At the r2SCAN+D3(BJ) level, P_S (next to 2 Hf and 1 Zr) in Hf1 S3 Te3 Zr2 [P1, no. 1] (1 in 12) shows a mean density of states in a window of roughly ±0.4 eV centred on EF of 0.160 states/eV per atom.
At the DFT-PBEsol level, B19 TiPd [Pmma] shows a mean density of states in a window of roughly ±0.4 eV centred on EF of 1.180 states/eV per atom.